- cadmium selenide (CdSe) (space group F-43m), (111) face, 21.2 Å slab, with a stepped cut in a cell of 8.67 × 8.67 Å at 60°: r²SCAN (remark: may depend on the slab's thickness; may be a surface state) depth of the highest filled level below the vacuum level (the lower of its 2 distinct values) 5.38 eV, depth of the highest filled level below the vacuum level (the higher of its 2 distinct values) 5.54 eV
- AlN (space group P63mc), cleavage through a sheet of C on Al sites in the (10-10) plane, wurtzite structure, 1.62 C per nm² or 1 per 4 primitive cells of the plane, neutral cell, cut between atomic planes 1.79 Å apart, with Al and N outermost on both sides, with C on the relaxed surface after cleaving: r²SCAN (remark: may depend on the slab's thickness; may be a surface state) depth of the highest filled level below the vacuum level (of the face with C) 4.07 eV